{"formula": "CoRh₂Se₂S₂", "sg": "Imma, No. 74", "xc": "r²SCAN", "remark": "doubtful: the cell and its end members may not have kept one structure", "energy of mixing from CoRh2S4 and CoRh2Se4 in the Fd-3m structure [meV/atom]": 12.70}